At the r²SCAN level, CdGeN2 in I-42d shows a calculated E_g^dir of 1.17 eV.
At the HSE06 level, cubic BaAgTiSbO₆ in F4̄3m shows a calculated E_g^dir of 3.47 eV.
At the HSE06 level, triclinic HgReO₄ in P1̄ shows a calculated E_g^dir of 3.41 eV and a calculated electronic band gap E_g with SOC included of 3.29 eV.
At the r2SCANh level, BiTa7O19 in P-6c2 shows a calculated E_g^dir of 4.38 eV, a calculated electronic band gap E_g with SOC included of 3.99 eV, a ρ of 8.84 g/cm3 and a formation energy with respect to competing phases of -11 meV per atom.